Simulation summary

| crystal | space group | system | method | result |
|---|---|---|---|---|
| NaLi2SF | P63/mmc | - | r²SCAN+rVV10 | atomic volume 15.1 Å³ per atom |
| Hf3Zr3O10Se2 | No. 7 | - | hybrid DFT (HSE06) | calculated Eg 2.40 eV |
| Mo2ReIr2B3 | P3m1 | - | DFT (r2SCAN) | heat of formation -0.09 eV/atom |
| TaNi2Pd | P4/nmm | - | DFT (r2SCAN) | modulus of elasticity in shear 94 GPa; elastic modulus (E) 249 GPa |
| Mg7Ni3O10 | No. 43 | ion: O, by: vacancy, directions: 1 | r²SCAN (on a learned potential's structures, which DFT didn't relax again where its forces were small, with any size correction from that potential's own relaxations) | migration energy for vacancy-mediated O diffusion along the most favorable pathway 0.65 eV |
| BaNi2B2 | No. 139 | - | DFT (PBEsol) | net magnetic moment μ 0.00 Bohr magnetons per atom |
| MgGa2Te2Se2 | No. 5 | - | derived from HSE06, and from the study of doping limits (r²SCAN+rVV10, against HSE06's band edges) | energy span from the hole-doping limit to the electron-doping limit 0.74 eV |
| HgZn2Si3As6 | No. 33 | - | a fit to the RPA's screening (on r²SCAN's bands) | reciprocal screening length 1.21 Å⁻¹ |